formula; symmetry; case; theory; result
Sc₂InTe₅; C2/m, #12; spin-restricted; r²SCAN+rVV10; computed band gap 0.0 eV
Ni₂SnRuO₆; Pmn2₁, #31; -; r²SCAN+U+rVV10; "largest atomic moment 1.65 μB; magnetisation 0.00 T; size of the spin polarisation at Fermi level 0.00 %"
Ti₄Co₆Rh₂In₃Ge; R-3m, #166; -; r²SCAN; bulk modulus 166 GPa
SF₂; P4₂/mnm, #136; -; diffusion Monte Carlo on cohesion (with LDA's fixed nodes); cohesive energy by diffusion Monte Carlo 1.96 eV per atom